Simulation summary

Crystal	Symmetry	Case	expt.	Method	Remark	Result
Ba2ZrPbO6	P4/mmm, tetragonal	biaxially strained by +1.5% in the (001) plane	-	PET-OMAD-S+D3(BJ) (machine-learned potential)	-	volume 15.2 Å³/atom
Pt2AuAg	P2/m, monoclinic	biaxially strained by -0.75% in the (001) plane	-	PBEsol	-	density of states within about 0.2 eV of the Fermi level 0.471 states/eV per atom; energy relative to the unstrained cell 1.995 meV/atom; mean in-plane stress, positive in tension -2.839 GPa
SnC	P63mc, hexagonal	biaxially strained by +2% in the (0001) plane	-	LDA	-	hole mass (harmonic mean over directions) 0.197 m_e
chalcopyrite MgSiAs2	I-42d	-	-	LDA	-	hole mass (harmonic mean over directions) 0.222 m_e; shear modulus (Hill average) 28.10 GPa; Young's modulus (Hill average) 73.73 GPa; elastic constant C11 103.1 GPa; elastic constant C12 46.81 GPa
In2Al3P5	Imm2	-2% biaxial strain in the (100) plane	-	GFN1-xTB (tight binding)	-	volume 22.7 Å³/atom
Ni3Sn2Sb2	C2/m, monoclinic	-	-	PET-OMat-S (machine-learned potential)	-	lowest optical phonon at the zone centre (negative if imaginary) 84.80 cm⁻¹
La2O2Te	I4/mmm, tetragonal	biaxially strained by +1% in the (001) plane	-	HSE06	-	calculated band gap 2.83 eV
Rb2PbO3	Cmcm, orthorhombic	-	-	PBE	doubtful: it includes the strain energy of another functional's geometry	formation energy -1.21 eV/atom
HgMnSSe	R3m, rhombohedral	-	-	PET-OMat-S (machine-learned potential)	-	shear modulus (Hill average) 7.45 GPa; Young's modulus (Hill average) 19.46 GPa; elastic constant C11 61.86 GPa; elastic constant C12 15.88 GPa; elastic constant C13 6.64 GPa; elastic constant C33 12.80 GPa
Fe2CoNi	P4/mmm, tetragonal	biaxially strained by -0.5% in the (001) plane	-	PBE	-	density of states within about 0.2 eV of the Fermi level 1.207 states/eV per atom; spin polarisation near the Fermi level -73.31 %; largest spin moment on one atom 2.817 μB; energy relative to the unstrained cell 0.183 meV/atom; mean in-plane stress, positive in tension -0.510 GPa
In6PAs2Sb3	Cm, monoclinic	biaxially strained by -0.5% in the (100) plane	-	r2SCAN	-	calculated band gap 0.00 eV
PtS2	-	sheet	-	HSE06	-	calculated band gap 2.68 eV
ilmenite-type ZnGeO3	R-3, rhombohedral	at a pressure of 1.5 GPa	-	PET-OMAD-S (machine-learned potential)	-	volume 9.8 Å³/atom
MgCu2S2	P-4m2, tetragonal	-	-	PBE	-	density 4.042 g/cm³; mean distance to the nearest neighbour 2.435 Å; lattice constant a 4.136 Å; lattice constant c 5.175 Å; mean distance from the S site to its 6 nearest neighbours 2.448 Å
HfZrS4	-	sheet, +1.5% biaxial strain in its plane	-	r2SCAN	-	electron affinity 5.12 eV
SrAl2Ge2	P-3m1, trigonal	in the SrAl2Si2 lattice	-	r2SCAN	-	density of states within about 0.2 eV of the Fermi level 0.061 states/eV per atom
PdNiGeSi	Pm, monoclinic	-	-	LDA	-	formation energy -0.52 eV/atom
NaAuRe2O8	I-4, tetragonal	-	-	PBEsol	-	calculated smallest direct gap 1.240 eV
ZrSi7C8	P3m1	-	-	GFN1-xTB (tight binding)	-	hole mass (harmonic mean over directions) 1.405 m_e
PbSrZr2O6	P4/mmm	-	-	PBE	-	lattice constant a 4.178 Å; lattice constant c 8.361 Å; density 6.523 g/cm³; mean distance to the nearest neighbour 2.257 Å; shortest distance from Zr to its first shell of neighbours 2.081 Å; longest distance from Zr to its first shell of neighbours 2.100 Å
Sn4Se3STe4	-	two-dimensional crystal, -1% in-plane biaxial strain	-	PBE	-	mean in-plane stress, positive in tension -0.727 N/m
BaSrZr2O6	P4/mmm	-	-	rigid-ion Morse (force field)	doubtful	energy relative to the Amm2 order 0.308 meV/atom
BaFCl	F-43m, cubic	at a pressure of 2 GPa	-	PBE+D3	-	calculated band gap 6.04 eV
CaSiO3	Pm-3m	on the lattice of PbSiO3	-	PBEsol	-	shear modulus (Hill average) 112.7 GPa; Young's modulus (Hill average) 267.1 GPa; elastic constant C11 224.4 GPa; elastic constant C12 99.71 GPa; elastic constant C44 167.4 GPa
ScInO3	R3c, rhombohedral	-	-	PBEsol	-	elastic constant C33 228.9 GPa; elastic constant C44 71.19 GPa; Poisson's ratio (Hill average) 0.323; longitudinal speed of sound in a polycrystal 6.899 km/s; transverse speed of sound in a polycrystal 3.528 km/s; elastic Debye temperature 511.2 K
ordered Sn0.75Si0.25C	P-43m, cubic	biaxially strained by -0.8% in the (001) plane	-	LDA	-	electron effective mass 0.46 m_e
TaNbSb2O10	Pm	-1.5% biaxial strain in the (100) plane	-	PBEsol	-	electron effective mass 0.53 m_e
MgHg2Zn2S5	Imm2, orthorhombic	-	-	MACE-MPA-0 (machine-learned potential)	-	shear modulus (Hill average) 21.32 GPa; Young's modulus (Hill average) 56.90 GPa; Poisson's ratio (Hill average) 0.334; longitudinal speed of sound in a polycrystal 4.099 km/s; transverse speed of sound in a polycrystal 2.045 km/s; elastic Debye temperature 239.0 K
27R-SiC	R3m	-	SiC (6H, P63mc): hole mass 1 m_e (single overall value)	PBEsol	-	hole mass (harmonic mean over directions) 0.622 m_e
ZrTi5N6	C2/m, monoclinic	-	-	revTPSS	-	density of states within about 0.4 eV of the Fermi level 0.403 states/eV per atom
AlNi	R-3m, rhombohedral	biaxially strained by +1.5% in the (0001) plane	-	r2SCAN	-	density of states within about 0.2 eV of the Fermi level 0.367 states/eV per atom; mean Fermi velocity 6.854 10⁵ m/s; energy relative to the unstrained cell 4.816 meV/atom; mean in-plane stress, positive in tension 4.285 GPa
BaCaZr2O6	Cmmm, orthorhombic	-	-	PBE	-	energy relative to the P4/mmm structure -13.22 meV/atom